Simulation summary

Task: estimate the r2SCAN+rVV10 result for Y5RhTe4 in I4/mmm, #139.
Answer: states at the Fermi level 0.47 per eV per atom

Task: estimate the r2SCAN result for VNi2Ru in P4/mmm.
Answer: shear modulus 127 GPa, Young's modulus 326 GPa, Poisson ratio 0.28, density 9.50 g/cm³, hydrostatic bulk modulus 249 GPa and universal anisotropy index 0.97

Task: estimate the r2SCAN result for B2 RhIn.
Answer: unscreened plasma energy of free electrons 5.06 eV, lowest plasmon 12.87 eV, plasmonic quality −ε1/ε2 at 633 nm 0.02, sunlight absorbed by an opaque piece 47 %, daylight through a 10 nm film 33 % and mean interband ε2 from 800 to 2500 nm 19

Task: estimate the r2SCAN with spin–orbit coupling result for K2ThF6 in P-62m, #189.
Answer: valence spin splitting 29 meV and conduction spin splitting 0.00 meV

Task: estimate the r2SCAN result for Ni3SiB in C2/m, #12.
Answer: volume 10 Å³ per atom

Q: What does r2SCAN give for Y6As3P2Te in C2/m, #12?
A: The interband ε2 (3 eV) is 9.4 and the interband ε2 (5 eV) is 9.5.

Q: What does r2SCAN give for NaBa2NpO6 in C2/m?
A: The calculated least direct gap is 1.31 eV and the calculated band gap with spin-orbit coupling is 1.03 eV.

Task: estimate the r2SCAN+U result for Mn(VO)2(PO4)2 in P21/c.
Answer: electrons per atom (filled shells, O 2p) 5.0 and band centre from the valence band top (filled shells, O 2p) -4.16 eV